{"compound": "an In vacancy near the interface of Al2O3 on As-terminated In0.5Ga0.5As(001)", "system": "5.4 Å into the In0.5Ga0.5As from interface 2, the lower As-terminated (001) face of In0.5Ga0.5As against Al2O3, at a site bonded to 4 As", "method": "HSE06 hybrid DFT", "remark": "one site in one model; the defect moves or rebonds away from this site; this method missed its lab check", "trap energy E_T − E_V for the +1/-1 transition, with respect to the a-Al₂O₃ valence band [eV]": 3.87, "depth of the (+1/-1) defect level below the conduction band edge of amorphous Al₂O₃ [eV]": 1.57}
{"compound": "near-interfacial V_O defect with one F atom added, a-Al₂O₃ on a-SiO₂", "system": "2.1 Å into the amorphous Al2O3 from interface 1", "method": "TASK", "remark": "one site in one model; includes a wider rearrangement of the stack; the same calculation in HSE06 missed its lab check", "trap energy E_T − E_V for the +1/-1 transition, with respect to the a-Al₂O₃ valence band [eV]": 4.20}